* Ga4P2SbAs (space group Pm): r2SCAN meta-GGA average volume per atom 23 A^3/atom
* orthorhombic VW2Si6 (space group Immm): PET-OMat-S (machine-learned potential) E_f -0.4 eV/atom